Computed values

compound  case  method  ¹⁴N Fermi contact hyperfine constant [MHz]  axial part b of the ¹⁴N hyperfine interaction (A∥ = a$_{iso}$ + 2b) [MHz]  ¹⁴N nuclear quadrupole coupling constant [MHz]  EFG asymmetry parameter η  ∫(ρ↑ − ρ↓) dV over the atom's Voronoi cell [electrons]  PAW-sphere s spin population of the atom [electrons]
β-Si$_3$N$_4$  Au$_\text{i}$, charge 0, spin 1/2, about C3h symmetry, nucleus: N with 3 Si at 1.75 to 1.77 Å, 2.54 Å from the atom with the most spin, mean of 3 alike  HSE06  11.8  4.49  -1.82  0.01  0.084  0.005